clean GaAs(110) surface, Si atom (bonded to N and 3 C) of intact adsorbed SiMe3(NMe2), coverage 0.74 per nm²; r2SCAN+rVV10; bond length Si-N 1.83 Å; shortest bond length Si-C 1.86 Å; longest bond length Si-C 1.87 Å; height above the adsorbate-free surface's top heavy atom 3.2 Å
(2×2) phase of fcc-site O on Ir(111) at 1/4 ML coverage, Si atom (bonded to N and 3 C) of intact adsorbed SiMe3(NMe2), coverage 0.98 per nm²; r2SCAN+rVV10 (remark: at best metastable, as a reacted form is lower); bond length Si-N 1.78 Å; shortest bond length Si-C 1.86 Å; longest bond length Si-C 1.87 Å; height above the adsorbate-free surface's top heavy atom 3.1 Å